Simulation summary

When the band of the Hf-O stretch of O bonded to Hf and O (mixed with the bend of OH bonded to Hf and Si; 2 modes per cell) at the reacting site after the step O-HfCl3* + H2O2 → O-HfCl2(OOH)* + HCl (earlier: HfCl4 binds at O-H and loses Cl as HCl) on α-cristobalite SiO2(101) surface with 4.9 single silanol groups per nm² (1.6 nm² cell) is calculated with r2SCAN+rVV10 (remark: not checked against measurements; the product may have lower forms; less sure, as it couples to atoms that were held), the absolute IR intensity A per cell (E-field perpendicular to the surface) is 3.2 km/mol.